Calculated properties

Ag2CdSnSe4 (I-42m)
functional: r2SCAN+rVV10
heat of formation: -0.4 eV per atom
measured: Ag2CdSnSe4 (orthorhombic, Cmc21): formation enthalpy = -300.8 kJ/mol, or -0.3897 eV/atom (298 K, EMF)

ordered Ba$_{0.5}$Sr$_{0.25}$Ca$_{0.25}$ (#99)
functional: OFR2
heat of formation: 0.0 eV per atom

BaMgGa$_2$Al (#119)
functional: DFT (PBEsol)
heat of formation: -0.4 eV per atom

KAg$_2$PS$_4$ (#121)
functional: optPBE-vdW
heat of formation: -0.6 eV per atom

CdSc2Ag (P4/mmm)
functional: MS2
heat of formation: -0.3 eV per atom

Zr$_3$V$_2$CN$_4$ (#156)
functional: DFT (PBEsol)
heat of formation: -1.1 eV per atom

AlSnCu (#46)
functional: DFT (r2SCAN)
heat of formation: 0.1 eV per atom

Mo$_3$S$_3$Se$_2$Te (#8)
functional: DFT (LDA)
remark: doubtful: it includes the strain energy of another functional's geometry
heat of formation: -0.9 eV per atom

KIO$_3$ (potassium iodate) (#31)
functional: MACE-MPA-0 (machine-learned potential)
heat of formation: -1.2 eV per atom
measured: KIO3 (P1): formation enthalpy = -510.03 kJ/mol (298 K)

Sr2NiP (Amm2)
functional: SevenNet-0 (machine-learned potential)
heat of formation: -0.6 eV per atom

LiKSO$_4$ (#82)
functional: r2SCAN+D4
heat of formation: -2.1 eV per atom

ScLiGaAl (#47)
functional: SevenNet-l3i5 (machine-learned potential)
remark: doubtful: it relaxed to a cell whose proportions differ from the given one's by over 8%
heat of formation: -0.4 eV per atom